Ag1 Li1 Se6 Sr2 Y2 (space group Amm2, no. 38) by DFT-PBEsol -> static dielectric constant κ 16.6
In3 O6 Y1 (space group R3, no. 146) by DFT-PBEsol -> static dielectric constant κ 13.9
NaLuS₂ (sodium lutetium sulfide) (space group R3̄m, no. 166), (0001) plane strained biaxially by +3%, remaining dimensions unchanged by DFT-r2SCAN -> static dielectric constant κ 13.8
Al1 Be1 In1 S2 Se2 (space group C2, no. 5) by DFT-PBEsol -> static dielectric constant κ 9.6
Li₂TiO₃ (lithium metatitanate) (space group Imm2, no. 44) by DFT-PBEsol -> static dielectric constant κ 43.2 [measured: Li2TiO3 (phase not stated): static permittivity 24.01 (ceramic, microwave, sintered with LiF aid at 950 C)]
Ga2 Ge1 N4 Zn1 (space group Pm, no. 6), with the lattice vectors of ZnAl₂GeN₄ by DFT-r2SCAN -> static dielectric constant κ 9.6
Ba2H3Cl (space group P-3m1) by DFT (LDA) -> static dielectric constant κ 10.9
Ba2CaCl6 (space group P-62m), on the lattice of Ba2SrCl6 by DFT-PBEsol -> static dielectric constant κ 13.9
Cs3 Pd2 Rb1 Se2 Te2 (space group P1, no. 1) by DFT-r2SCAN (remark: doubtful: the k-mesh, or the interpolation on it, may be too coarse) -> static dielectric constant κ 9.8
K2LiGaF6 (space group Fm-3m) by DFT-PBEsol -> static dielectric constant κ 8.5
Al1 H1 P1 Rb1 (space group P6₃mc, no. 186) by DFT-PBEsol -> static dielectric constant κ 8.6
AlP (space group P42/mnm), +3% biaxial strain in the (100) plane by DFT-r2SCAN -> static dielectric constant κ 9.7 [measured: unstrained AlP (F-43m): static permittivity 9.8 (300 K)]
Bi1 Li2 O6 Ta1 (space group R3, no. 146), (0001) plane strained biaxially by +1.5%, remaining dimensions unchanged by DFT-PBEsol -> static dielectric constant κ 35.5
Ba1 Ca1 O6 Ra1 Se1 (space group F4̄3m, no. 216), with the lattice vectors of BaRaCaTeO₆ by DFT-PBEsol -> static dielectric constant κ 23.6
B1 Cu1 S2 (space group I4̄2d, no. 122), (110) biaxial strain, ε = +3% by DFT-PBEsol -> static dielectric constant κ 10.1
Be1 Mg1 Se2 Te4 Zn4 (space group Cm, no. 8) by DFT-PBEsol -> static dielectric constant κ 10.4
PbMg4SeTe4 (space group I4/mmm), at 4 GPa by DFT-r2SCAN (remark: doubtful) -> static dielectric constant κ 25.7
SrAlGaGe2O8 (space group P3) by DFT-r2SCAN -> static dielectric constant κ 8.6
RbKAuAs (space group Ama2), at 1.5 GPa by DFT-PBEsol (remark: doubtful) -> static dielectric constant κ 12.2
CsLi2BiBr6 (space group R-3) by DFT-PBEsol -> static dielectric constant κ 8.8
Al5 P2 Sb3 (space group Imm2, no. 44) by DFT-PBEsol (remark: doubtful) -> static dielectric constant κ 12.6
Ag1 F2 Na1 (space group P6₃/mmc, no. 194) by DFT-PBEsol -> static dielectric constant κ 8.3
Mo1 O4 Sn1 (space group P2₁3, no. 198), (001) biaxial strain, ε = +1.5% by DFT-PBEsol -> static dielectric constant κ 19.9
Ba2 N4 Ti1 Zr1 (space group P4mm, no. 99) by DFT-PBEsol (remark: doubtful) -> static dielectric constant κ 34.0